## free-standing graphene sheet with one N atom on it and a V_6 pore (one missing hexagon) whose 6 edge atoms are replaced by O
transition-state theory on r2SCAN+rVV10 results
remark: not checked against measurements; bonds of the sheet break open; only between two bound sites, not for getting free; leaving the opening costs more; rough, by a factor of ten or more; no tunnelling
log10 of the rate of crossing the barrier through the sheet in s⁻¹ (from where it lands, 25 °C): 5.6
log10 of the prefactor for crossing the barrier through the sheet in s⁻¹ (from where it lands, 25 °C): 13.1
log10 of the rate of crossing the barrier through the sheet in s⁻¹ (from where it lands, 400 °C): 9.8
log10 of the prefactor for crossing the barrier through the sheet in s⁻¹ (from where it lands, 400 °C): 13.1